First-principles data

At the DFT-PBE level, a (001) thin film of TiAl₂ (approximately 12 Å thick, with Si on the outermost Al sites) shows a density of states within about 0.2 eV of the Fermi level of 0.508 states/eV per atom.
According to DFT-PBE, a neutral Si vacancy (site 3 of 5) in GeSi5C5Sn [P3m1] (36-atom cell) has a density of states within about 0.4 eV of the Fermi level of 0.160 states/eV per atom.
At the HSEsol level, the (11-20) surface of InAl2P2As [P3m1] (8.0 Å film) shows a calculated band gap of 1.92 eV.
According to Stillinger-Weber (force field), orthorhombic Hg₂ZnTe₃ [Imm2] has a bulk modulus of 45 GPa.
According to DFT-PBEsol, a 2D sheet of BiSbTe₃ has an electron affinity of 4.42 eV.
At the PBE+D3(BJ) level, tetragonal Ga₂S₂Te(100) [I4₁md] (d_slab = 14.5 Å) shows an electron affinity of 3.42 eV.
At the DFT (r2SCAN) level, hexagonal hafnium(III) nitride(10-10) [P6₃/mmc] (d_slab = 8.1 Å) shows a density of states within about 0.2 eV of the Fermi level of 0.319 states/eV per atom.
According to PBE+D3(BJ), a neutral Li interstitial in TaWS2Se2 [P-6m2] (24-atom cell) has a largest shift of a host atom of 0.996 Å.
According to PBEsol+SOC, a (010) thin film of NiCu₂ (approximately 7 Å thick, with Au on the outermost Cu sites) has a work function of 5.29 eV.
At the rev-vdW-DF2 level, trigonal InBNSb(11-20) [P3m1] (d_slab = 5.4 Å) shows a work function of 4.69 eV.
Experiment gives Cr3B4 (Immm) a work function of 3.14 eV (298 K). At the DFT (LDA) level, orthorhombic Cr₃B₄(100) [Immm] (d_slab = 7.3 Å) (remark: doubtful) shows a work function of 4.65 eV.
According to vdW-DF-cx, orthorhombic TiSiGe(110) [F222] (d_slab = 6.4 Å) has a density of states within about 0.2 eV of the Fermi level of 0.475 states/eV per atom.
At the DFT-PBE level, the (110) surface of VMn [Pm-3m] (4.0 Å film) (remark: doubtful: it includes the strain energy of another functional's geometry) shows a surface energy of 3.19 J/m2.
According to PET-MAD-S 1.6 (machine-learned potential), orthorhombic GeSiO₄(110) [C222₁] (d_slab = 15.2 Å) has a surface energy of 1.10 J/m2.
At the PW91 level, orthorhombic HfTiSi₄(110) [F222] (d_slab = 8.5 Å) (remark: doubtful: it includes the strain energy of another functional's geometry) shows a surface energy of 2.04 J/m2.
According to vdW-DF-cx, a neutral O vacancy in alpha-SnO [P4/nmm] (under +0.5% of biaxial strain in the (001) plane, 32-atom cell, O-rich) (remark: doubtful: it includes the strain energy of another functional's geometry) has a defect formation energy of 3.93 eV.